First-principles data

Calculations on dried amorphous SiO2 with strained, exposed Si sites, 1.4 free OH/nm² and adsorbed O2 (non-dissociative adsorption, θ = 0.69 nm⁻²) with r2SCAN+rVV10 (remark: one small patch, and a learned potential made the glass; the surface is metastable, as it has a lower form) yield a shortest non-bonded adsorbate O to surface O distance of 2.91 Å and a maximum change in O–O bond length upon adsorption of 0.001 Å.